{"compound": "amorphous phase of InGaZnO4 (270 K/ps quench)", "system": "Ga atom (bonded to 4 O; 2.54 Å from the defect) at interstitial H (charge -1; as H on metal; nearest metals Ga at 1.7 Å, In at 2.3 Å, Ga at 2.5 Å, Ga at 2.6 Å and Zn at 3.1 Å)", "method": "HSE06 on r²SCAN geometries", "remark": "such values missed their lab check; a learned potential made the glass; usually not the lowest form at this charge", "quadrupole coupling C_Q of ⁷¹Ga [MHz]": -12.2}